DFT results

Within our DFT code (r²SCAN), SnSe containing 10^16.3 Na atoms/cm³, grown at 550 °C and anion richness 1 (0 = anion-poor, 1 = anion-rich) (remark: in holes, at the solubility limit) is found to have a log10 of the doping limit per cm³ of 20.47.

4H-SiC, doped with 10^20.2 cm⁻³ Al, grown at 2200 °C with anion share 1 was studied in VASP (PBEsol with hybrid band edges) (remark: in holes, at the solubility limit), where its log10 of the doping limit per cm³ equals 18.02.

Within VASP (PBEsol with hybrid band edges), Ge:Ga ([Ga] = 10^19.35 cm⁻³) grown at 800 °C (remark: in holes, at the solubility limit) is found to have a log10 of the doping limit per cm³ of 20.58.